DFT results

| Crystal | System | Method | Remark | Result |
|---|---|---|---|---|
| bare RuAl(110) surface | surface Ru atom (bonded to 6 Al and 4 Ru, and to Br of the adsorbate; 0.1 Å above the adsorbate-free surface's top heavy atom; one of 4 alike) beside intact adsorbed TiBr4, 1.00 nm⁻² coverage | PBEsol ΔSCF on r2SCAN+rVV10 geometries | its lab check passed, but had no case like this; partly dissociated, with a bond stretched by over 18%; at best metastable, as a reacted form is lower | Ru 3d5/2 chemical shift referenced to the substrate's own Ru 3d5/2 line -0.02 eV |
| 0.5 ML O(3-fold hollow)/Mo(110)-(2×1) | Ru atom (bonded to 6 C, and to 2 O and Mo of the surface) of intact adsorbed (benzene)(1,3-cyclohexadiene)ruthenium, 0.89 nm⁻² coverage | r2SCAN ΔSCF on r2SCAN+rVV10 geometries | not checked against measurements; partly dissociated, with a bond stretched by over 18%; at best metastable, as a reacted form is lower; less sure for a transition metal in a compound | core-level Ru 3d5/2 binding-energy shift (relative to Ru bonded to 10 C in gaseous Ru(C6H6)(chd), after adding the adsorbate-free surface's work function) -0.42 eV; initial-state part of the Ru 3d5/2 shift (relative to Ru bonded to 10 C in gaseous Ru(C6H6)(chd), after adding the adsorbate-free surface's work function) 1.83 eV; final-state (screening) part of the Ru 3d5/2 shift (relative to Ru bonded to 10 C in gaseous Ru(C6H6)(chd), after adding the adsorbate-free surface's work function) -2.25 eV |
| bare Ru(0001) | Ru atom (in C10H9Ru; bonded to 10 C) of the adsorbed product of the step RuCp2 → C10H9Ru* + H* (RuCp2 dissociates at a C-H bond of a ring), coverage 0.99 per nm² | r2SCAN ΔSCF on r2SCAN+rVV10 geometries | not checked against measurements; the product may have lower forms; less sure for a transition metal in a compound | core-level Ru 3d5/2 binding-energy shift (relative to Ru bonded to 10 C in gaseous RuCp2, after adding the adsorbate-free surface's work function) -0.49 eV; initial-state part of the Ru 3d5/2 shift (relative to Ru bonded to 10 C in gaseous RuCp2, after adding the adsorbate-free surface's work function) 1.64 eV; final-state (screening) part of the Ru 3d5/2 shift (relative to Ru bonded to 10 C in gaseous RuCp2, after adding the adsorbate-free surface's work function) -2.13 eV |
| clean W(110) surface | Ru atom (bonded to 4 W of the surface) of reacted RuO4 (split into Ru (on W) and 4 × O (on W)), 0.88 nm⁻² coverage | RPBE ΔSCF on r2SCAN+rVV10 geometries | not checked against measurements; other products may be lower; less sure for a transition metal in a compound | EB(Ru 3d5/2) + Φ(adsorbate-free surface) − EB(Ru 3d5/2 of Ru bonded to 4 O in gas-phase RuO4) -11.25 eV |